1. MgSc2WTe6 (P21/m): r2SCAN+rVV10 volume 27.9 Å³ per atom
2. intermetallic MnPdPt2 (P4/mmm, tetragonal): r2SCAN meta-GGA volume 14.9 Å³ per atom